* TiSi2 (space group Fddd), cleavage on the (100) plane, C54 structure, axes b < a < c, cut between atomic planes 0.62 Å apart, with Si outermost on both sides: r²SCAN density of broken bonds 49.1 per nm², longitudinal elastic stiffness along the plane's normal 328 GPa
* AlAs (space group F-43m), cleavage along the (110) plane, cleaved between atomic layers 2.01 Å apart, each surface terminated by both Al and As: r²SCAN density of broken bonds 8.8 per nm², longitudinal elastic stiffness along the plane's normal 145 GPa